Q: What does r²SCAN give for Pb4SnSTe4 [I4/mmm]?
A: The me* is 0.27 mₑ.

Q: What does r²SCAN give for C3H9ClSi [P21/m] (+3.6% shear strain between [001] and [010])?
A: The me* is 0.54 mₑ.

Q: What does HLE16 give for ordered Cd0.5Zn0.5S0.75Te0.25 [R3m, #160]?
A: The me* is 0.23 mₑ.

Q: What does rev-vdW-DF2 give for ordered In0.75Ga0.25S [Cm, #8]?
A: The me* is 0.13 mₑ.

Task: estimate the MN12-SX result for MgY2SiO6 [R-3].
Answer: me* 1.23 mₑ

Q: What does HLE17 give for ordered Sn2Si2H3Cl5 [P-1, #2] (remark: doubtful)?
A: The me* is 2.60 mₑ.

Q: What does WC give for Cu2 Hg1 S4 Ti1 [I-42m, #121] (under uniaxial strain of +2.25% in the [100] direction, other dimensions fixed)?
A: The me* is 0.67 mₑ.

Q: What does LMBJ give for Mg7 O8 Sn1 [R-3m, #166] (remark: doubtful: the gap is so narrow that the bands may be inverted)?
A: The me* is 0.50 mₑ.

Task: estimate the HSE06+D3 result for Br2 Cl4 Hf3 [P3m1, #156] (under biaxial strain of -0.75% in the (0001) plane).
Answer: me* 0.56 mₑ

Q: What does mTASK give for CF4 [Cmc21] (at 3 GPa)?
A: The me* is 0.86 mₑ.

Task: estimate the rSCAN result for Ca2AlNbO6 [Fm-3m].
Answer: me* 0.86 mₑ

Task: estimate the rVV10 result for C24H16S2 [P21/c, #14] (under 1.5 GPa pressure).
Answer: me* 2.35 mₑ

Task: estimate the GGA-PBEsol result for ordered In0.6Al0.4P0.6As0.4 [R3m, #160] (under 1 GPa pressure).
Answer: me* 0.07 mₑ

Task: estimate the OFR2 result for K2 Mg1 S4 Sn1 [P-42m, #111].
Answer: me* 0.35 mₑ

Task: estimate the r²SCAN+D3(BJ) result for Si2H8NO2P [P21/c] (remark: doubtful: it relaxed to a cell whose proportions differ from the given one's by over 8%).
Answer: me* 1.43 mₑ

Task: estimate the GLLB-SC result for Li1 Na1 Te2 Zn1 [P3m1, #156] (biaxially strained by +3% in the (0001) plane, cell otherwise fixed).
Answer: me* 0.14 mₑ

Task: estimate the GGA-PBEsol result for Co1 Cu2 I4 [Fmm2, #42] (remark: doubtful: the gap is so narrow that the bands may be inverted).
Answer: me* 1.30 mₑ

Task: estimate the SOGGA result for Sc2 Se6 Sn3 [P-31m, #162] (remark: doubtful: the gap is so narrow that the bands may be inverted).
Answer: me* 0.43 mₑ

Q: What does HSE give for Ca1 Cl3 Rb1 [P4/mbm, #127] (lattice fixed to that of RbSrCl3)?
A: The me* is 0.43 mₑ.

Q: What does r²SCAN give for InSc3N4 [R3m] (+3.6% biaxial strain in the (0001) plane)?
A: The me* is 0.30 mₑ.

Q: What does r²SCAN give for Mg2 Pb1 Se2 Sn1 Te2 [P3m1, #156] (under biaxial strain of -1% in the (0001) plane) (remark: doubtful)?
A: The me* is 0.45 mₑ.

Q: What does GGA-PBEsol give for NaIF6 [R-3m] (remark: doubtful)?
A: The me* is 2.88 mₑ.

Q: What does TPSS give for Be1 Cu1 Ga1 Se3 [Cc, #9]?
A: The me* is 0.14 mₑ.

Task: estimate the HSE result for Mg3Cd3Se4Te2 [P3m1].
Answer: me* 0.16 mₑ